Simulation summary

| crystal | symmetry | system | functional | remark | result |
|---|---|---|---|---|---|
| (2×2) phase of fcc-site O on Ir(111) at 1/4 ML coverage | - | O atom (bonded to 2 O) of intact adsorbed O3, surface coverage 0.98 nm⁻² | r2SCAN ΔSCF on r2SCAN+rVV10 geometries | not checked against measurements; at best metastable, as a reacted form is lower | core-level O 1s binding-energy shift (relative to O bonded to 2 O in gaseous O3, after adding the adsorbate-free surface's work function) -8.97 eV; initial-state part of the O 1s shift (relative to O bonded to 2 O in gaseous O3, after adding the adsorbate-free surface's work function) -3.65 eV; final-state (screening) part of the O 1s shift (relative to O bonded to 2 O in gaseous O3, after adding the adsorbate-free surface's work function) -5.32 eV |
| zinc-blende GaAs | F-43m | vanadium (V, which isn't a vacancy) on Ga's site | DD-RSH-CAM | this method missed its lab check on levels | FWHM at 300 K of the luminescence from hole capture by a centre of charge -1 0.25 eV |
| 4H-SiC | P63mc | S on Si's site, 4H polytype, charge -2, on the Si site with 4 C at 1.88 to 1.89 Å, atom: S with 3 C at 1.86 to 2.33 Å, part of the defect | DFT-r2SCAN | - | ground-state partial charge on sulfur from Bader analysis 0.03 e |
| a-HfO2 (6.7 OH/nm²) | - | inhibitor layer of butyltrihydroxysilane (bound by Si(nBu)(OH)3 + OH* → SiC4H11O3* + H2O), supercell area of 1.19 nm² | rev-vdW-DF2//r2SCAN+rVV10 | r2SCAN+rVV10 missed its lab check on layers' densities and losses; one patch of a glass that a learned potential made; sensitive to the site; some protons have moved | saturation coverage, until sites run out or further molecules gain over 1.3 eV less than the first 4.2 molecules per nm² |